Computed values

TiSSe, neutral Se vacancy in a sheet, 36-atom cell, from the pure elements by PBEsol (remark: doubtful) → formation enthalpy 1.53 eV
hR6-CaSi₂, Cᵢ× center, 24-atom cell, Ca-rich by SevenNet-l3i5 (machine-learned potential) → formation enthalpy 1.72 eV
monoclinic Mo₂SSe₂Te (space group P2₁/m, monoclinic), Va_Te× center, 24-atom cell, from the pure elements by MACE-MPA-0+D3(BJ) (machine-learned potential) → formation enthalpy 2.19 eV
SrAg2 (space group Imma), neutral Sr vacancy, 24-atom cell, Sr-rich by r2SCAN (remark: doubtful: it includes the strain energy of another functional's geometry) → formation enthalpy 2.21 eV
CuAu-ordered GaAlAs2 (space group P-4m2), neutral Al interstitial, 32-atom cell, from the pure elements by LDA → formation enthalpy 2.36 eV
W3MoS5Se3 (space group Cm), neutral S vacancy (site 3 of 5), 24-atom cell, from the pure elements by r2SCAN+rVV10 (remark: doubtful: it includes the strain energy of another functional's geometry) → formation enthalpy 3.40 eV
trigonal NbW₃SSe₇ (space group P3m1, trigonal), Va_Se× center (site 6 of 7), 36-atom cell, from the pure elements by rev-vdW-DF2 → formation enthalpy 3.14 eV
lonsdaleite Si, Hᵢ× center, 36-atom cell, from the pure elements by LDA (remark: doubtful: it includes the strain energy of another functional's geometry) → formation enthalpy 1.15 eV
tetragonal In₂GaAs₃ (indium gallium arsenide) (space group I4̄m2, tetragonal), Ga_In× center, 30-atom cell, from the pure elements by PET-OMAD-S (machine-learned potential) → formation enthalpy -0.20 eV
cubic SnGe₅N₈ (space group F4̄3m, cubic), Va_Ge× center (6-fold site), 28-atom cell, from the pure elements by PBEsol (remark: doubtful: it includes the strain energy of another functional's geometry) → formation enthalpy 8.09 eV
trigonal Ge₃Si (space group P3m1, trigonal), Va_Ge× center (site 6 of 6), 32-atom cell, Ge-rich by PBE (remark: doubtful) → formation enthalpy 2.26 eV
tetragonal CsAgF₃ (cesium silver fluoride) (space group I4/mcm, tetragonal), Va_Ag× center, 30-atom cell, from the pure elements by PET-OMat-S (machine-learned potential) → formation enthalpy 1.46 eV